First-principles data

revPBE predicts that Sb substituting for Si (site 1 of 4) in TiPt2PdSi4 (Pm) (6.25% Sb) has a DOS within ~0.4 eV of EF of 0.510 states/eV per atom.
In the lab, Nb (Im-3m) shows a mean surface energy of 2.1 J/m² (high temperature, near melting point). EAM (force field) gives Nb(111) surface (5.7 Å slab) a surface formation energy of 2.46 J m-2.
HSE06@PBE gives Ta₂O₅(010) surface (Cmmm, no. 65) (19.7 Å slab) a VBM depth below vacuum of 6.82 eV.
GGA-PBE gives the (001) surface of Zr3VO8 (Immm) (10.2 Å film) a vacuum work function of 4.63 eV.
HSE06@PBE gives a 2D form of Hf₂ZrS₆ an electron affinity of 4.79 eV.
rev-vdW-DF2 gives GeSb₂Te₄ (R3m, no. 160) a V/N of 31.2 Å³/atom.
PBE+D3(BJ) predicts that a sheet of Sb2Se3 (Pnma) (2 layers) has a hole conductivity effective mass (directional harmonic mean) of 0.800 m0.
HSE predicts that substitutional lithium on the manganese site (Li_{Mn}) in a sheet of MnBr₂ (25% Li doping) has a vacuum work function of 7.09 eV.
GGA-PBEsol gives PbSnS₂(010) surface (Amm2, no. 38) (10.2 Å slab) a VBM depth below vacuum of 4.82 eV.
GGA-PBEsol predicts that Zn substituting for Li in LiBi (P4/mmm) (12.5% Zn) (remark: doubtful: differences from other cells or methods may come from unequal k-meshes, smearings or other settings) has a DOS within ~0.4 eV of EF of 0.354 states/eV per atom.
r²SCAN gives Ba₄Sn₃PbS₈ (P1, no. 1) a mean Pb–neighbor distance (3 nearest neighbors) of 2.731 Å.
PET-MAD-S 1.6 (machine-learned potential) predicts that SrCa₂F₆ (I4/mmm, no. 139) has a bulk modulus B of 81 GPa.
r²SCAN predicts that B20 CrSi(001) surface (4.5 Å slab) (remark: doubtful: it includes the strain energy of another functional's geometry) has a surface formation energy of 1.86 J m-2.
DFT-LDA predicts that Al2NAs (P3m1) has a V/N of 15.5 Å³/atom.
GGA-PBEsol predicts that the (110) surface of zinc-blende ZnSe (F-43m) (10.0 Å film) has a ⟨dNN⟩ of 2.402 Å, a vertical distance between the film's topmost and bottommost nuclei of 8.307 Å and a shortest nearest-neighbor distance of 2.376 Å.
WC predicts that NiCu₆(001) surface (C2/m, no. 12) (7.6 Å slab) has a DOS within ~0.2 eV of EF of 0.458 states/eV per atom.